Relaxed structures from a DFT study of the etch step *Al + *OH + HF(g) → *Al-F + H2O(g) (HF turning OH into H2O; once the site has reacted with 1 HF) on bare α-Al2O3(1-102)

They can include metastable forms, forms that only their symmetry keeps from distorting, and reference structures, such as a clean host or a free molecule. Many lattices were held, and may come from another functional. Learned potentials proposed many of the starting structures, and made any amorphous part.

A slab (60 Al, 2 F, 2 H and 90 O atoms), relaxed in r2SCAN+rVV10 with the first 50 atoms held:
154
Lattice="10.7983 0 0 0.6738 11.2722 0 0 0 25" pbc="T T F"
O 1.942 0.214 6
O 6.597 0.615 6
O 8.556 2.468 6
O 2.412 2.869 6
O 4.371 4.723 6
O 9.026 5.123 6
O 10.985 6.977 6
O 4.841 7.378 6
O 6.8 9.231 6
O 0.657 9.632 6
Al 8.32 0.701 6.405
Al 1.066 1.7 6.405
Al 4.136 2.955 6.405
Al 7.68 3.955 6.405
Al 10.75 5.21 6.405
Al 3.495 6.209 6.405
Al 6.565 7.464 6.405
Al 10.109 8.464 6.405
Al 2.38 9.719 6.405
Al 5.924 10.718 6.405
O 10.227 0.906 6.92
O 4.373 1.151 6.92
O 6.042 3.16 6.92
O 10.987 3.405 6.92
O 1.858 5.415 6.92
O 6.802 5.66 6.92
O 8.472 7.669 6.92
O 2.617 7.914 6.92
O 4.287 9.924 6.92
O 9.231 10.169 6.92
Al 2.884 0.315 7.686
Al 6.163 1.457 7.686
Al 9.498 2.569 7.686
Al 1.979 3.712 7.686
Al 5.314 4.824 7.686
Al 8.592 5.966 7.686
Al 1.129 7.078 7.686
Al 4.408 8.221 7.686
Al 7.743 9.333 7.686
Al 11.021 10.475 7.686
O 7.975 1.323 8.135
O 1.775 1.754 8.135
O 3.791 3.577 8.135
O 8.389 4.008 8.135
O 10.404 5.831 8.135
O 4.204 6.263 8.135
O 6.22 8.086 8.135
O 10.818 8.517 8.135
O 2.035 10.34 8.135
O 6.633 10.772 8.135
O 5.48 1.723 9.416
O 10.088 2.151 9.399
O 1.313 3.984 9.401
O 5.903 4.402 9.419
O 7.911 6.228 9.412
O 1.729 6.661 9.413
O 3.739 8.498 9.413
O 8.337 8.912 9.411
O 10.345 10.741 9.407
O 4.15 11.176 9.419
Al 8.589 0.922 9.803
Al 1.098 2.063 9.788
Al 4.411 3.184 9.808
Al 7.716 4.31 9.803
Al 11.024 5.432 9.801
Al 3.542 6.561 9.808
Al 6.842 7.685 9.805
Al 10.147 8.809 9.804
Al 2.656 9.955 9.803
Al 5.963 11.074 9.805
O 7.088 0.095 10.499
O 1.24 0.36 10.513
O 2.909 2.362 10.52
O 7.836 2.595 10.482
O 9.523 4.603 10.484
O 3.666 4.853 10.517
O 5.345 6.852 10.499
O 10.277 7.099 10.495
O 1.16 9.118 10.486
O 6.096 9.364 10.497
Al 3.036 0.656 11.214
Al 6.35 1.77 11.198
Al 9.62 2.897 11.172
Al 2.183 4.026 11.205
Al 5.488 5.139 11.206
Al 8.776 6.257 11.2
Al 1.284 7.409 11.182
Al 4.603 8.537 11.18
Al 7.9 9.656 11.187
Al 11.201 10.786 11.179
O 0.647 2.822 11.508
O 4.844 0.545 11.594
O 9.458 0.969 11.563
O 5.255 3.215 11.598
O 7.292 5.031 11.596
O 1.095 5.468 11.58
O 3.104 7.324 11.566
O 7.707 7.724 11.582
O 9.708 9.56 11.569
O 3.52 10.007 11.592
O 9.015 3.155 12.846
O 0.603 7.72 12.831
O 5.224 8.126 12.85
O 1.035 10.38 12.838
O 2.365 1.007 12.924
O 6.962 1.372 12.867
O 4.792 5.43 12.859
O 9.408 5.848 12.86
O 7.24 9.949 12.857
O 2.728 3.57 12.971
Al 1.166 2.431 13.158
Al 5.485 0.12 13.299
Al 8.828 1.318 13.32
Al 4.551 3.471 13.332
Al 0.4 5.716 13.295
Al 3.73 6.906 13.273
Al 7.045 7.978 13.317
Al 10.298 9.14 13.293
Al 2.814 10.214 13.298
Al 7.958 4.548 13.35
O 10.641 1.511 14.026
O 2.208 6.146 13.974
O 4.684 1.771 14.114
O 6.397 3.777 14.093
O 0.626 3.98 14.103
O 7.172 6.273 14.087
O 8.823 8.297 14.072
O 2.984 8.557 14.075
O 4.648 10.537 14.06
O 9.587 10.821 14.059
Al 3.153 0.841 14.599
Al 6.651 1.984 14.599
Al 5.535 5.467 14.573
Al 9.063 6.473 14.598
Al 1.323 7.759 14.554
Al 4.881 8.729 14.589
Al 7.958 10.009 14.582
Al 0.671 11.005 14.565
Al 2.391 4.562 14.758
O 6.386 0.216 14.991
O 8.366 2.061 15.001
Al 9.829 3.186 15.002
O 4.154 4.284 14.968
O 8.864 4.707 15.017
O 10.797 6.57 14.951
O 4.644 6.957 14.969
O 6.6 8.836 14.988
O 11.248 9.24 14.97
O 2.404 11.075 14.981
O 2.494 2.143 15.8
H 1.538 2.233 16.137
H 3.01 2.876 16.2
F 10.778 2.675 16.366
F 2.002 4.606 16.399

A slab (60 Al, 2 F, 2 H and 90 O atoms), relaxed in r2SCAN+rVV10 with the first 50 atoms held:
154
Lattice="10.7983 0 0 0.6738 11.2722 0 0 0 25" pbc="T T F"
O 1.942 0.214 6
O 6.597 0.615 6
O 8.556 2.468 6
O 2.412 2.869 6
O 4.371 4.723 6
O 9.026 5.123 6
O 10.985 6.977 6
O 4.841 7.378 6
O 6.8 9.231 6
O 0.657 9.632 6
Al 8.32 0.701 6.405
Al 1.066 1.7 6.405
Al 4.136 2.955 6.405
Al 7.68 3.955 6.405
Al 10.75 5.21 6.405
Al 3.495 6.209 6.405
Al 6.565 7.464 6.405
Al 10.109 8.464 6.405
Al 2.38 9.719 6.405
Al 5.924 10.718 6.405
O 10.227 0.906 6.92
O 4.373 1.151 6.92
O 6.042 3.16 6.92
O 10.987 3.405 6.92
O 1.858 5.415 6.92
O 6.802 5.66 6.92
O 8.472 7.669 6.92
O 2.617 7.914 6.92
O 4.287 9.924 6.92
O 9.231 10.169 6.92
Al 2.884 0.315 7.686
Al 6.163 1.457 7.686
Al 9.498 2.569 7.686
Al 1.979 3.712 7.686
Al 5.314 4.824 7.686
Al 8.592 5.966 7.686
Al 1.129 7.078 7.686
Al 4.408 8.221 7.686
Al 7.743 9.333 7.686
Al 11.021 10.475 7.686
O 7.975 1.323 8.135
O 1.775 1.754 8.135
O 3.791 3.577 8.135
O 8.389 4.008 8.135
O 10.404 5.831 8.135
O 4.204 6.263 8.135
O 6.22 8.086 8.135
O 10.818 8.517 8.135
O 2.035 10.34 8.135
O 6.633 10.772 8.135
O 5.485 1.726 9.414
O 10.088 2.151 9.41
O 1.306 3.978 9.408
O 5.906 4.403 9.416
O 7.915 6.23 9.412
O 1.727 6.66 9.41
O 3.734 8.49 9.41
O 8.339 8.914 9.41
O 10.344 10.744 9.412
O 4.154 11.174 9.413
Al 8.594 0.933 9.806
Al 1.098 2.06 9.797
Al 4.408 3.184 9.807
Al 7.72 4.307 9.805
Al 11.024 5.43 9.803
Al 3.536 6.557 9.805
Al 6.839 7.687 9.803
Al 10.15 8.812 9.803
Al 2.651 9.946 9.8
Al 5.966 11.073 9.803
O 7.095 0.098 10.496
O 1.235 0.349 10.496
O 2.91 2.356 10.509
O 7.846 2.6 10.501
O 9.524 4.601 10.496
O 3.662 4.851 10.51
O 5.341 6.854 10.495
O 10.278 7.103 10.492
O 1.156 9.115 10.491
O 6.094 9.363 10.493
Al 3.037 0.645 11.183
Al 6.349 1.774 11.192
Al 9.639 2.899 11.204
Al 2.175 4.019 11.21
Al 5.476 5.144 11.197
Al 8.778 6.269 11.189
Al 1.283 7.404 11.182
Al 4.597 8.529 11.177
Al 7.903 9.659 11.179
Al 11.203 10.789 11.181
O 4.848 0.543 11.58
O 9.462 0.975 11.587
O 0.66 2.803 11.551
O 5.259 3.222 11.591
O 7.284 5.039 11.586
O 1.094 5.474 11.575
O 3.096 7.312 11.571
O 7.704 7.732 11.574
O 9.71 9.562 11.574
O 3.515 9.99 11.573
O 9.4 5.872 12.848
O 0.611 7.712 12.842
O 5.213 8.131 12.847
O 7.239 9.953 12.848
O 1.032 10.387 12.848
O 2.357 0.957 12.86
O 6.966 1.374 12.861
O 9.012 3.175 12.893
O 2.747 3.59 12.937
O 4.786 5.44 12.855
Al 1.222 2.413 13.244
Al 5.481 0.122 13.285
Al 8.806 1.288 13.334
Al 4.566 3.502 13.327
Al 7.905 4.601 13.323
Al 0.404 5.726 13.295
Al 3.696 6.89 13.291
Al 7.027 7.998 13.299
Al 10.302 9.14 13.298
Al 2.823 10.221 13.28
O 0.56 4.018 14.038
O 2.2 6.091 14.038
O 4.641 10.549 14.037
O 10.613 1.53 14.096
O 4.698 1.784 14.077
O 6.379 3.792 14.077
O 7.14 6.302 14.055
O 8.814 8.312 14.067
O 2.968 8.555 14.067
O 9.585 10.816 14.07
Al 3.141 0.894 14.517
Al 6.625 1.995 14.588
Al 5.516 5.496 14.579
Al 9.043 6.503 14.572
Al 1.321 7.744 14.567
Al 4.871 8.742 14.575
Al 7.947 10.013 14.579
Al 0.683 11.001 14.572
Al 2.395 4.378 14.733
Al 9.732 3.254 14.813
O 6.378 0.222 14.98
O 8.338 2.073 15.011
O 4.155 4.329 14.989
O 8.792 4.757 14.986
O 10.77 6.578 14.965
O 4.63 6.982 14.98
O 6.59 8.848 14.981
O 11.255 9.239 14.979
O 2.422 11.093 14.992
O 2.251 2.395 15.112
H 1.582 2.168 15.773
F 10.628 3.217 16.415
F 1.665 4.594 16.401
H 0.719 4.009 16.467

A slab (60 Al, 2 F and 89 O atoms), relaxed in r2SCAN+rVV10 with the first 50 atoms held:
151
Lattice="10.7983 0 0 0.6738 11.2722 0 0 0 25" pbc="T T F"
O 1.942 0.214 6
O 6.597 0.615 6
O 8.556 2.468 6
O 2.412 2.869 6
O 4.371 4.722 6
O 9.026 5.124 6
O 10.985 6.977 6
O 4.842 7.378 6
O 6.8 9.231 6
O 0.657 9.632 6
Al 8.32 0.701 6.405
Al 1.066 1.7 6.405
Al 4.136 2.955 6.405
Al 7.68 3.955 6.405
Al 10.75 5.21 6.405
Al 3.495 6.209 6.405
Al 6.565 7.464 6.405
Al 10.109 8.464 6.405
Al 2.38 9.718 6.405
Al 5.924 10.718 6.405
O 10.227 0.906 6.92
O 4.373 1.151 6.92
O 6.042 3.16 6.92
O 10.987 3.405 6.92
O 1.858 5.415 6.92
O 6.802 5.66 6.92
O 8.472 7.669 6.92
O 2.618 7.914 6.92
O 4.287 9.924 6.92
O 9.231 10.169 6.92
Al 2.884 0.315 7.686
Al 6.163 1.457 7.686
Al 9.498 2.569 7.686
Al 1.978 3.712 7.686
Al 5.314 4.824 7.686
Al 8.592 5.966 7.686
Al 1.129 7.078 7.686
Al 4.408 8.221 7.686
Al 7.743 9.333 7.686
Al 11.021 10.475 7.686
O 7.975 1.322 8.135
O 1.775 1.754 8.135
O 3.79 3.577 8.135
O 8.389 4.008 8.135
O 10.404 5.831 8.135
O 4.204 6.263 8.135
O 6.22 8.086 8.135
O 10.818 8.517 8.135
O 2.035 10.34 8.135
O 6.633 10.772 8.135
O 5.484 1.723 9.413
O 10.089 2.152 9.403
O 1.306 3.983 9.407
O 5.907 4.405 9.415
O 7.913 6.231 9.412
O 1.726 6.66 9.415
O 3.734 8.492 9.413
O 8.34 8.913 9.412
O 10.345 10.741 9.41
O 4.151 11.172 9.415
Al 8.594 0.927 9.805
Al 1.095 2.056 9.792
Al 4.412 3.183 9.804
Al 7.719 4.309 9.804
Al 11.02 5.436 9.803
Al 3.538 6.561 9.807
Al 6.842 7.688 9.805
Al 10.151 8.812 9.806
Al 2.65 9.948 9.803
Al 5.965 11.073 9.804
O 7.093 0.096 10.497
O 1.234 0.352 10.501
O 2.908 2.357 10.5
O 7.841 2.597 10.483
O 9.523 4.605 10.49
O 3.666 4.853 10.507
O 5.342 6.856 10.498
O 10.278 7.102 10.499
O 1.157 9.115 10.495
O 6.095 9.364 10.496
Al 3.035 0.649 11.189
Al 6.357 1.768 11.192
Al 9.625 2.899 11.188
Al 2.174 4.021 11.181
Al 5.485 5.147 11.196
Al 8.776 6.263 11.2
Al 1.283 7.406 11.19
Al 4.6 8.535 11.181
Al 7.905 9.658 11.185
Al 11.2 10.789 11.189
O 0.651 2.813 11.537
O 4.845 0.545 11.584
O 9.46 0.973 11.577
O 5.269 3.22 11.585
O 7.289 5.038 11.593
O 1.095 5.471 11.588
O 3.098 7.315 11.576
O 7.705 7.729 11.58
O 9.712 9.561 11.577
O 3.514 9.997 11.582
O 2.349 0.985 12.87
O 6.959 1.376 12.865
O 9.003 3.165 12.854
O 2.77 3.575 12.89
O 4.79 5.434 12.86
O 9.406 5.866 12.861
O 0.612 7.715 12.851
O 5.216 8.131 12.852
O 7.242 9.95 12.853
O 1.032 10.39 12.856
Al 1.155 2.393 13.213
Al 5.483 0.118 13.288
Al 8.821 1.329 13.341
Al 4.603 3.484 13.31
Al 7.943 4.564 13.342
Al 0.394 5.729 13.308
Al 3.715 6.905 13.291
Al 7.038 7.993 13.311
Al 10.305 9.157 13.309
Al 2.82 10.224 13.294
O 2.212 6.096 14.037
O 4.64 10.553 14.034
O 10.608 1.524 14.082
O 4.693 1.785 14.089
O 6.372 3.791 14.093
O 0.636 4.014 14.1
O 7.152 6.294 14.072
O 8.824 8.308 14.077
O 2.974 8.555 14.075
O 9.584 10.824 14.076
Al 3.133 0.903 14.528
Al 2.428 4.36 14.525
Al 6.624 1.982 14.6
Al 5.525 5.494 14.58
Al 9.048 6.493 14.594
Al 1.321 7.76 14.572
Al 4.878 8.748 14.584
Al 7.955 10.016 14.585
Al 0.685 11.022 14.597
O 6.37 0.215 14.984
O 8.326 2.075 15.009
O 4.123 4.323 14.988
O 8.817 4.74 15
O 10.787 6.577 14.974
O 4.639 6.979 14.981
O 6.596 8.846 14.985
O 11.262 9.251 14.989
O 2.43 11.109 14.987
F 2.313 2.422 15.097
Al 9.757 3.219 15.063
F 10.569 3.011 16.514

A slab (60 Al, 2 F and 89 O atoms), relaxed in r2SCAN+rVV10 with the first 50 atoms held:
151
Lattice="10.7983 0 0 0.6738 11.2722 0 0 0 25" pbc="T T F"
O 1.942 0.214 6
O 6.597 0.615 6
O 8.556 2.468 6
O 2.412 2.869 6
O 4.371 4.723 6
O 9.026 5.123 6
O 10.985 6.977 6
O 4.841 7.378 6
O 6.8 9.231 6
O 0.657 9.632 6
Al 8.32 0.701 6.405
Al 1.066 1.7 6.405
Al 4.136 2.955 6.405
Al 7.68 3.955 6.405
Al 10.75 5.21 6.405
Al 3.495 6.209 6.405
Al 6.565 7.464 6.405
Al 10.109 8.464 6.405
Al 2.38 9.719 6.405
Al 5.924 10.718 6.405
O 10.227 0.906 6.92
O 4.373 1.151 6.92
O 6.042 3.16 6.92
O 10.987 3.405 6.92
O 1.858 5.415 6.92
O 6.802 5.66 6.92
O 8.472 7.669 6.92
O 2.617 7.914 6.92
O 4.287 9.924 6.92
O 9.231 10.169 6.92
Al 2.884 0.315 7.686
Al 6.163 1.457 7.686
Al 9.498 2.569 7.686
Al 1.979 3.712 7.686
Al 5.314 4.824 7.686
Al 8.592 5.966 7.686
Al 1.129 7.078 7.686
Al 4.408 8.221 7.686
Al 7.743 9.333 7.686
Al 11.021 10.475 7.686
O 7.975 1.323 8.135
O 1.775 1.754 8.135
O 3.791 3.577 8.135
O 8.389 4.008 8.135
O 10.404 5.831 8.135
O 4.204 6.263 8.135
O 6.22 8.086 8.135
O 10.818 8.517 8.135
O 2.035 10.34 8.135
O 6.633 10.772 8.135
O 5.488 1.726 9.411
O 10.093 2.152 9.41
O 1.302 3.979 9.412
O 5.906 4.405 9.414
O 7.914 6.231 9.413
O 1.725 6.659 9.414
O 3.733 8.491 9.41
O 8.339 8.912 9.411
O 10.345 10.744 9.411
O 4.153 11.173 9.411
Al 8.592 0.926 9.803
Al 1.105 2.047 9.798
Al 4.41 3.18 9.804
Al 7.716 4.307 9.803
Al 11.021 5.438 9.803
Al 3.539 6.564 9.806
Al 6.836 7.69 9.805
Al 10.148 8.817 9.804
Al 2.657 9.953 9.807
Al 5.962 11.071 9.804
O 7.098 0.096 10.493
O 1.234 0.348 10.497
O 2.909 2.352 10.501
O 7.848 2.6 10.496
O 9.524 4.605 10.495
O 3.66 4.852 10.503
O 5.339 6.856 10.498
O 10.279 7.105 10.495
O 1.156 9.118 10.492
O 6.094 9.361 10.493
Al 3.044 0.643 11.208
Al 6.35 1.764 11.189
Al 9.646 2.896 11.181
Al 2.165 4.017 11.179
Al 5.466 5.147 11.195
Al 8.778 6.274 11.187
Al 1.288 7.414 11.181
Al 4.594 8.541 11.186
Al 7.897 9.659 11.187
Al 11.211 10.785 11.189
O 4.857 0.541 11.574
O 9.459 0.975 11.583
O 0.662 2.797 11.569
O 5.268 3.222 11.581
O 7.277 5.046 11.586
O 1.09 5.471 11.586
O 3.095 7.314 11.572
O 7.701 7.729 11.579
O 9.709 9.563 11.575
O 3.52 9.996 11.58
O 0.612 7.712 12.845
O 2.391 0.933 12.88
O 6.969 1.387 12.854
O 9.002 3.203 12.859
O 2.762 3.577 12.88
O 4.781 5.436 12.86
O 9.4 5.878 12.855
O 5.211 8.126 12.855
O 7.228 9.954 12.851
O 1.029 10.399 12.856
Al 1.282 2.313 13.231
Al 5.44 0.13 13.307
Al 8.766 1.243 13.306
Al 4.596 3.45 13.311
Al 7.873 4.631 13.318
Al 0.401 5.77 13.295
Al 3.711 6.921 13.29
Al 7.024 7.997 13.307
Al 10.306 9.153 13.3
Al 2.861 10.323 13.326
O 2.205 6.094 14.028
O 10.604 1.567 14.087
O 4.72 1.78 14.063
O 6.372 3.803 14.096
O 0.598 4.027 14.118
O 7.147 6.287 14.071
O 8.821 8.306 14.064
O 2.967 8.573 14.074
O 4.645 10.533 14.079
O 9.583 10.815 14.065
Al 2.427 4.36 14.505
Al 6.607 1.98 14.609
Al 9.706 3.242 14.585
Al 5.494 5.486 14.582
Al 9.056 6.507 14.586
Al 1.333 7.784 14.569
Al 4.872 8.754 14.602
Al 7.939 10.004 14.58
Al 0.679 11.01 14.585
Al 3.254 0.837 14.95
O 6.403 0.214 14.968
O 8.35 2.082 14.979
F 2.225 2.465 15.021
O 4.111 4.313 14.982
O 8.84 4.735 14.986
O 10.79 6.59 14.974
O 4.626 6.978 14.985
O 6.601 8.824 14.983
O 11.236 9.247 14.984
O 2.386 11.123 14.994
F 3.825 0.893 16.516

A slab (60 Al, 2 F and 89 O atoms), relaxed in r2SCAN+rVV10 with the first 50 atoms held:
151
Lattice="10.7983 0 0 0.6738 11.2722 0 0 0 25" pbc="T T F"
O 1.942 0.214 6
O 6.597 0.615 6
O 8.556 2.468 6
O 2.412 2.869 6
O 4.371 4.723 6
O 9.026 5.123 6
O 10.985 6.977 6
O 4.841 7.378 6
O 6.8 9.231 6
O 0.657 9.632 6
Al 8.32 0.701 6.405
Al 1.066 1.7 6.405
Al 4.136 2.955 6.405
Al 7.68 3.955 6.405
Al 10.75 5.21 6.405
Al 3.495 6.209 6.405
Al 6.565 7.464 6.405
Al 10.109 8.464 6.405
Al 2.38 9.719 6.405
Al 5.924 10.718 6.405
O 10.227 0.906 6.92
O 4.373 1.151 6.92
O 6.042 3.16 6.92
O 10.987 3.405 6.92
O 1.858 5.415 6.92
O 6.802 5.66 6.92
O 8.472 7.669 6.92
O 2.617 7.914 6.92
O 4.287 9.924 6.92
O 9.231 10.169 6.92
Al 2.884 0.315 7.686
Al 6.163 1.457 7.686
Al 9.498 2.569 7.686
Al 1.979 3.712 7.686
Al 5.314 4.824 7.686
Al 8.592 5.966 7.686
Al 1.129 7.078 7.686
Al 4.408 8.221 7.686
Al 7.743 9.333 7.686
Al 11.021 10.475 7.686
O 7.975 1.323 8.135
O 1.775 1.754 8.135
O 3.791 3.577 8.135
O 8.389 4.008 8.135
O 10.404 5.831 8.135
O 4.204 6.263 8.135
O 6.22 8.086 8.135
O 10.818 8.517 8.135
O 2.035 10.34 8.135
O 6.633 10.772 8.135
O 5.481 1.724 9.416
O 10.085 2.151 9.4
O 1.306 3.987 9.404
O 5.904 4.402 9.419
O 7.913 6.228 9.412
O 1.725 6.661 9.419
O 3.738 8.489 9.411
O 8.344 8.912 9.414
O 10.346 10.743 9.41
O 4.155 11.17 9.413
Al 8.588 0.926 9.806
Al 1.092 2.064 9.789
Al 4.406 3.186 9.806
Al 7.716 4.316 9.803
Al 11.023 5.438 9.805
Al 3.538 6.557 9.807
Al 6.846 7.68 9.806
Al 10.158 8.812 9.808
Al 2.654 9.945 9.798
Al 5.97 11.071 9.805
O 7.089 0.095 10.501
O 1.237 0.356 10.505
O 2.902 2.351 10.483
O 7.833 2.6 10.478
O 9.522 4.608 10.486
O 3.662 4.853 10.51
O 5.345 6.847 10.501
O 10.281 7.103 10.504
O 1.161 9.12 10.496
O 6.101 9.359 10.499
Al 3.036 0.659 11.178
Al 6.344 1.789 11.19
Al 9.614 2.901 11.177
Al 2.177 4.021 11.196
Al 5.484 5.131 11.213
Al 8.785 6.254 11.214
Al 1.279 7.409 11.201
Al 4.61 8.522 11.175
Al 7.918 9.651 11.178
Al 11.2 10.798 11.187
O 0.631 2.823 11.52
O 4.842 0.545 11.587
O 9.453 0.975 11.575
O 5.244 3.22 11.602
O 7.29 5.035 11.603
O 1.096 5.473 11.601
O 3.101 7.321 11.575
O 7.717 7.723 11.583
O 9.722 9.571 11.58
O 3.52 9.991 11.564
O 8.997 3.167 12.838
O 5.227 8.11 12.847
O 7.267 9.936 12.849
O 2.359 0.972 12.888
O 6.937 1.385 12.865
O 2.716 3.51 12.878
O 4.772 5.42 12.866
O 9.428 5.854 12.872
O 0.619 7.759 12.852
O 1.048 10.422 12.865
Al 1.174 2.475 13.183
Al 2.815 10.197 13.237
Al 5.536 0.097 13.251
Al 8.828 1.348 13.34
Al 4.465 3.506 13.335
Al 0.426 5.709 13.333
Al 3.721 6.893 13.278
Al 7.053 7.978 13.314
Al 10.314 9.181 13.321
Al 7.947 4.553 13.364
O 2.205 6.168 14.02
O 4.676 10.502 13.98
O 10.639 1.556 14.065
O 4.642 1.804 14.149
O 6.355 3.792 14.122
O 7.164 6.28 14.081
O 8.837 8.315 14.09
O 2.991 8.59 14.092
O 9.594 10.841 14.079
O 0.701 3.994 14.223
Al 3.235 0.762 14.465
Al 6.617 1.998 14.603
Al 5.517 5.457 14.586
Al 9.064 6.486 14.601
Al 1.324 7.787 14.578
Al 4.888 8.713 14.582
Al 7.965 10.012 14.593
Al 0.713 11.072 14.609
O 6.361 0.215 14.962
O 8.326 2.078 14.995
O 4.064 4.298 14.979
Al 2.336 4.7 15.047
O 8.847 4.727 15.014
O 10.795 6.599 14.964
O 4.634 6.953 14.973
O 6.601 8.839 14.982
O 11.301 9.3 14.997
Al 9.786 3.202 15.117
O 2.468 11.233 15.059
F 10.546 2.807 16.551
F 1.944 4.966 16.628
